First-principles data

[HSE] CaYIn6 [P4/mmm], La_Y center, 1 in 4 (remark: doubtful: it includes the strain energy of another functional's geometry): substitution energy = -0.2 eV
[r²SCAN] SiC2N4 [Pn-3m], Co substituting for C, 1 in 16 (remark: doubtful): substitution energy = 4.6 eV